Task: estimate the r2SCAN result for Ga solute at the Σ7(213̄0)[0001] STGB in hcp Ru (one solute per 0.61 nm² of GB, occupying the most loosely packed Ru site) (remark: this method missed its lab check).
Answer: segregation energy ΔE_seg from a bulk Ru substitutional site (negative if bound) -0.80 eV